KBH4 in Fm-3m was studied in r2SCAN, where its theoretical density equals 1.15 g/cm³, its energy above the convex hull of competing phases equals 90 meV atom⁻¹ and its cohesive energy (E_coh) equals 3.10 eV per atom. In experiments on KBH4 (cubic, Fm-3m), the density is 1.178 g/cm³ (298 K).